* MoTe2, two-dimensional crystal: r2SCAN+rVV10 frequency of the lowest Γ-point optical mode (negative values denote imaginary frequencies) 118.0 cm⁻¹
* L12 PdAu3 in Pm-3m, +1.5% uniaxial strain along [001]: EAM (force field) frequency of the lowest Γ-point optical mode (negative values denote imaginary frequencies) 81.52 cm⁻¹
* GeSiO4 in Cmmm, +2.4% uniaxial strain along [100], other dimensions held: PBE frequency of the lowest Γ-point optical mode (negative values denote imaginary frequencies) 192.6 cm⁻¹, ε∞ (isotropic average) 4.000
* trigonal TiS2 in P-3m1, #164: PBE+D3(BJ) frequency of the lowest Γ-point optical mode (negative values denote imaginary frequencies) 171.4 cm⁻¹